hybrid DFT (HSE06) gives the point defect Sc$_\text{Hf}$ in HfZrO$_4$ [Pc, no. 7] (polar orthorhombic phase, Hf and Zr in alternate (001) planes, charge 0, spin 1/2, about C1 symmetry, nucleus: Zr with 7 O at 2.02 to 2.27 Å, 2.27 Å from the atom with the most spin) (remark: a lower, rearranged state exists; the isotropic part lacks core polarization) a Zr-91 spin-dipolar hyperfine constant A$_{dip}$ (A∥ = A$_{iso}$ + 2A_dip) of 0.26 MHz.
r²SCAN on HSE06 geometries predicts that Ga on Si's site next to Zr on Si's site in α-quartz SiO2 [P3221] (charge 0, spin 1/2, about C1 symmetry, nucleus: Zr with 4 O at 1.90 to 2.05 Å, part of the defect, 2.05 Å from the atom with the most spin) (remark: HSE06, which gave the structure, may spread the hole too far; the isotropic part lacks core polarization; in a test radical the isotropic part was over 25% off the all-electron value) has a Zr-91 spin-dipolar hyperfine constant A$_{dip}$ (A∥ = A$_{iso}$ + 2A_dip) of -5.98 MHz.
PBEsol on HSE06 geometries predicts that the v$_\text{O}$–Ti$_\text{Zr}$ complex in monoclinic ZrO$_2$ (charge +1, spin 1/2, on the O site with 3 Zr at a mean 2.09 Å, about C1 symmetry, nucleus: Zr with 6 O at 2.00 to 2.25 Å, 3.59 Å from the atom with the most spin) (remark: hardly checked against measurements for such a metal; the isotropic part lacks core polarization) has a Zr-91 spin-dipolar hyperfine constant A$_{dip}$ (A∥ = A$_{iso}$ + 2A_dip) of -2.31 MHz.
hybrid DFT (HSE06) predicts that the P$_\text{Si}$–F$_\text{O}$ complex in zircon-type ZrSiO$_4$ (charge -1, spin 1/2, about C1 symmetry, nucleus: Zr with 1 F at 2.10 Å and 7 O at 2.17 to 2.33 Å, 3.47 Å from the atom with the most spin) (remark: hardly checked against measurements for such a metal; this charge is never the stable one; the orbital term is left out, and may be large; the isotropic part lacks core polarization) has a Zr-91 spin-dipolar hyperfine constant A$_{dip}$ (A∥ = A$_{iso}$ + 2A_dip) of -8.81 MHz.
PBEsol on HSE06 geometries gives the Zr$_\text{Al}$–Mg$_\text{Al}$ complex in α-Al$_2$O$_3$ [R$\bar{3}$c, no. 167] (charge -1, spin 1/2, about C1 symmetry, nucleus: Zr with 6 O at 1.97 to 2.21 Å, part of the defect and with the most spin) (remark: hardly checked against measurements for such a metal; the orbital term is left out, and may be large; the isotropic part lacks core polarization) a Zr-91 spin-dipolar hyperfine constant A$_{dip}$ (A∥ = A$_{iso}$ + 2A_dip) of 27.3 MHz.
hybrid DFT (HSE06) predicts that the Zr$_\text{Hf}$–S$_\text{O}$ complex in monoclinic HfO$_2$ (charge -1, spin 1/2, on the O site with 3 Hf at a mean 2.08 Å, about C1 symmetry, nucleus: Zr with 6 O at 2.18 to 2.28 Å and 1 S at 2.40 Å, part of the defect and with the most spin) (remark: hardly checked against measurements for such a metal; the orbital term is left out, and may be large; the isotropic part lacks core polarization) has a Zr-91 spin-dipolar hyperfine constant A$_{dip}$ (A∥ = A$_{iso}$ + 2A_dip) of 12.8 MHz.